Simulation summary

monoclinic Hf1 O4 V1 (Pc) by PW91 (remark: doubtful: it includes the strain energy of another functional's geometry) → ΔE$_f$ -3.01 eV/atom
Bi1 Sb1 Te3, sheet by DFT (PBE) → ΔE$_f$ -0.17 eV/atom
orthorhombic ordered Sn$_{0.25}$Ge$_{0.75}$ (Fmm2) by PW91 → ΔE$_f$ 0.11 eV/atom
monoclinic ordered AsSbSe$_{1.5}$Te$_{1.5}$ (Cm) by DFT-LDA → ΔE$_f$ -0.06 eV/atom
trigonal Be2 Ga1 Ti3 (P$\bar{3}$m1) by PET-MAD-S 1.6 (machine-learned potential) → ΔE$_f$ -0.25 eV/atom
monoclinic Hf1 Mg1 O12 Sc6 (C2) by DFT-LDA (remark: doubtful: it includes the strain energy of another functional's geometry) → ΔE$_f$ -3.60 eV/atom
hexagonal Cu1 Sb1 Ti1 (P6$_3$/mmc) by MACE-MPA-0 (machine-learned potential) → ΔE$_f$ -0.20 eV/atom
berndtite (tin disulfide) (P$\bar{3}$m1), sheet, layer number N = 1 by r²SCAN+D3(BJ)-ATM → ΔE$_f$ -0.53 eV/atom
CrPAs (C2/m) by r2SCAN meta-GGA (remark: doubtful: it includes the strain energy of another functional's geometry) → ΔE$_f$ -0.19 eV/atom
rhombohedral Bi1 Ge1 Sc1 Te4 (R3m), sheet, layer number N = 1 by r²SCAN+rVV10 → ΔE$_f$ -0.54 eV/atom
monoclinic Hf1 Pt1 S4 (P2/m), sheet, layer number N = 1 by DFT (PBEsol) (remark: doubtful: it includes the strain energy of another functional's geometry) → ΔE$_f$ -0.91 eV/atom
trigonal Hg1 Mg1 Te3 Zn1 (P3m1) by r2SCAN meta-GGA → ΔE$_f$ -0.58 eV/atom
hexagonal In2 S5 Zn2 (P6$_3$mc) by PBE+D3(BJ) → ΔE$_f$ -0.68 eV/atom
trigonal C4 Mo1 Si3 (P3m1) by rev-vdW-DF2 (remark: doubtful: it includes the strain energy of another functional's geometry) → ΔE$_f$ 0.02 eV/atom
rock-salt LiBr (Fm-3m) by r2SCAN meta-GGA → ΔE$_f$ -1.83 eV/atom; vs experiment: formation enthalpy = -83.9 kcal/mol (NaCl type, 298 K)
GeS2 (P42/nmc), sheet, 1 layer by PBE+D3(BJ) → ΔE$_f$ -0.33 eV/atom
Mg2HfZrO6 (R3) by DFT (PBE) → ΔE$_f$ -3.16 eV/atom
trigonal ordered TiSTe$_{0.25}$Se$_{0.75}$ (P3m1) by MACE-MPA-0 (machine-learned potential) (remark: doubtful: it includes the strain energy of another functional's geometry) → ΔE$_f$ -1.13 eV/atom
orthorhombic Cd1 O2 Pd1 (Pmna) by DFT (PBEsol) → ΔE$_f$ -0.81 eV/atom
orthorhombic ordered W$_{0.5}$Mo$_{0.5}$O$_3$ (Pmma) by DFT (PBEsol) → ΔE$_f$ -2.10 eV/atom
rhombohedral I4 Pb1 Sn1 (R$\bar{3}$m) by DFT-LDA → ΔE$_f$ -0.89 eV/atom
trigonal ordered Hg$_{0.25}$Zn$_{0.75}$S (P3m1) by PET-OMAD-S (machine-learned potential) → ΔE$_f$ -0.64 eV/atom
monoclinic Ni4 Ti1 W1 (C2/m) by PET-OMat-S (machine-learned potential) → ΔE$_f$ -0.25 eV/atom
rhombohedral Bi1 Ge1 Sb1 Se4 (R3m), sheet, layer number N = 1 by MACE-MPA-0 (machine-learned potential) (remark: doubtful: it includes the strain energy of another functional's geometry) → ΔE$_f$ -0.28 eV/atom
Hf2TaNbSe8, sheet by MS2 (remark: doubtful: it includes the strain energy of another functional's geometry) → ΔE$_f$ -1.05 eV/atom
trigonal ordered MgS$_{0.5}$Se$_{0.25}$Te$_{0.25}$ (P3m1) by DFT (PBEsol) → ΔE$_f$ -1.18 eV/atom
monoclinic ordered KAgSi$_{0.5}$Ge$_{0.5}$O$_3$ (C2) by PBE+D3(BJ) (remark: doubtful: it includes the strain energy of another functional's geometry) → ΔE$_f$ -1.53 eV/atom
tetragonal Li4 N4 Pb3 Sr1 (I$\bar{4}$2m) by PET-OMat-S (machine-learned potential) → ΔE$_f$ -0.02 eV/atom
monoclinic C1 N2 Nb1 W2 (C2) by r2SCAN meta-GGA → ΔE$_f$ -0.59 eV/atom
monoclinic Bi1 Sb1 Se1 Te2 (C2/m) by PBE+D3(BJ) → ΔE$_f$ -0.25 eV/atom
ilmenite-type lithium niobate by DFT (PBE) → ΔE$_f$ -2.60 eV/atom; vs experiment: LiNbO3 (R3c): formation enthalpy = -1338 kJ/mol, or -2.774 eV/atom
orthorhombic ordered W$_{0.5}$Mo$_{0.5}$Se$_2$ (Pmmn) by DFT (PBEsol) (remark: doubtful: it includes the strain energy of another functional's geometry) → ΔE$_f$ -0.62 eV/atom